Computed values

## KO5TaTi (Pnma), temperature: 300, bands: hse06, carriers: holes, doping: 19
phonons at Γ and the response to a field (r2SCAN) results
AMSET input static dielectric constant ε_0: 19.1
effective polar phonon frequency in energy units: 53 meV

## V3(O2)F13 (P-1)
r2SCAN+U+rVV10 results
incompressibility: 12 GPa